Simulation summary

| Compound | Space group | Theory | d(log moment)/d(log volume) | Bulk modulus B [GPa] |
|---|---|---|---|---|
| Cr6Ni16Si7 | Fm-3m | r2SCAN | 0.82 | 186 |